{"formula": "dried amorphous SiO2, with strained, exposed Si and 1.4 free OH per nm²", "case": "intact adsorbed Hf(OMe)4, coverage 0.69 per nm²", "xc": "r²SCAN on r²SCAN+rVV10 geometries", "remark": "one small patch, and a learned potential made the glass; the surface is metastable, as it has a lower form; at best metastable, as a reacted form is lower", "adsorbate-induced vacuum level shift relative to the adsorbate-free surface [eV]": -1.27}
{"formula": "a-InGaZnO4 (6.9 OH/nm²)", "case": "intact adsorbed ZrCp(NMe2)3, adsorption density 0.86 nm⁻²", "xc": "r²SCAN on r²SCAN+rVV10 geometries", "remark": "one small patch, and a learned potential made the glass; the surface is metastable, as it has a lower form; at best metastable, as a reacted form is lower", "adsorbate-induced vacuum level shift relative to the adsorbate-free surface [eV]": -0.88}
{"formula": "(0001) surface of β-Si3N4 with NH2 and NH coverages of 6.0 and 6.0 nm⁻²", "case": "adsorbed product of the step N-H* + Ru(EtCp)2 → N-Ru(EtCp)* + EtCpH, adsorption density 0.67 nm⁻²", "xc": "r²SCAN on r²SCAN+rVV10 geometries", "remark": "the product may have lower forms", "adsorbate-induced vacuum level shift relative to the adsorbate-free surface [eV]": 0.29}
{"formula": "a-Al2O3 (7.2 F/nm²)", "case": "reacted BCl3 (split into BCl2 (on O) and Cl (on Al)), adsorption density 0.90 nm⁻²", "xc": "r²SCAN on r²SCAN+rVV10 geometries", "remark": "one small patch, and a learned potential made the glass; the surface is metastable, as it has a lower form; other products may be lower", "adsorbate-induced vacuum level shift relative to the adsorbate-free surface [eV]": 0.00}
{"formula": "Cl-terminated Si(100)-(2×1) (one Cl per dimer atom)", "case": "reacted SO2 (inserted into a surface Si-Si bond), adsorption density 0.85 nm⁻²", "xc": "r²SCAN on r²SCAN+rVV10 geometries", "remark": "other products may be lower", "adsorbate-induced vacuum level shift relative to the adsorbate-free surface [eV]": -0.04}
{"formula": "clean m-HfO2(-111)", "case": "intact adsorbed HBr, adsorption density 0.76 nm⁻²", "xc": "r²SCAN on r²SCAN+rVV10 geometries", "remark": "at best metastable, as a reacted form is lower", "adsorbate-induced vacuum level shift relative to the adsorbate-free surface [eV]": -0.33}
{"formula": "bare AlN (10-10) substrate", "case": "reacted InMe3 (split into CH3In (on N) and 2 × CH3 (on Al)), adsorption density 1.08 nm⁻²", "xc": "r²SCAN on r²SCAN+rVV10 geometries", "remark": "other products may be lower", "adsorbate-induced vacuum level shift relative to the adsorbate-free surface [eV]": -0.42}
{"formula": "bare monoclinic ZrO2(-111)", "case": "reacted NF3 (split into NO (with O from the slab, with no bond to the surface) and 3 × F (on Zr)), coverage 0.75 per nm²", "xc": "r²SCAN on r²SCAN+rVV10 geometries", "remark": "other products may be lower", "adsorbate-induced vacuum level shift relative to the adsorbate-free surface [eV]": -0.47}